{"formula": "C4N5S3", "sg": "P-1", "case": "+2% biaxial strain in the (100) plane", "xc": "rVV10", "density of states within about 0.4 eV of the Fermi level [states/eV per atom]": 0.182, "energy relative to the unstrained cell [meV/atom]": 0.967, "mean in-plane stress, positive in tension [GPa]": 0.606}
{"formula": "NiScTi", "sg": "Pnma", "xc": "HSE12s", "density of states within about 0.4 eV of the Fermi level [states/eV per atom]": 0.483}